First-principles data

According to PBEsol ΔSCF on r2SCAN+rVV10 geometries, a surface O atom (bonded to Si, and to Zr of the adsorbate; 0.4 Å below the adsorbate-free surface's top heavy atom) beside the adsorbed product of the step O-Zr(NMe2)3* + H2O → O-Zr(NMe2)2(OH)* + HNMe2 (earlier: Zr(NMe2)4 binds at O-H and loses NMe2 as HNMe2) on (101) surface of α-cristobalite SiO2 with a single-silanol density of 4.9 nm⁻² (adsorption density 0.61 nm⁻²) (remark: its lab check passed, but had no case like this; the product may have lower forms) has an O 1s BE (vs. E_vac of the adsorbate-free surface, one-point calibration to experiment) of 536.86 eV and a binding energy offset of the oxygen 1s photoemission peak from the substrate's own peak of -1.08 eV.